Li (Im-3m), r2SCAN structure by PBEsol + Boltzmann transport with a constant relaxation time (remark: the same calculation in r2SCAN missed its lab check on Hall coefficients for a constant mean free path) → ordinary Hall coefficient for ωcτ ≪ 1 at 295 K (RH < 0 for electrons) -1.26 ×10⁻¹⁰ m³/C
gas-phase ion-pair formation e⁻ + iPrCpH → C5H5⁻ (SMILES [C]1=CC=CC1) + iPr⁺ + e⁻, parent molecule: 1-isopropylcyclopentadiene by CCSD(T)//ωB97X-D3(BJ) (remark: not checked against measurements) → thermochemical threshold at 0 K 10.66 eV
Si at the Cu(111)/TaN(0001) coincidence interface with Ta-terminated WC-type TaN, lowest-energy interstitial site, 1 solute per 0.66 nm², 4:3 surface-cell coincidence, twist 30°, TaN strain -0.6% and -0.6% by DFT-r2SCAN (remark: not checked against measurements; an idealized interface, with no sites tried inside the TaN) → segregation energy relative to a substitutional site in bulk Cu (negative = favorable segregation) 0.16 eV
wurtzite-type Ga0.75Sc0.25N with boron substituted on 4.17% of the cation sites, stress-free, single Ga34Sc12B2N48 special quasirandom structure, collective polarization reversal through the hexagonal-BN-like intermediate by DFT-PBEsol (remark: not checked against measurements) → energy barrier for polarization reversal 238.8 meV per formula unit, end-point energy difference of the switching path (final minus initial) at fixed dopant arrangement -0.6 meV per formula unit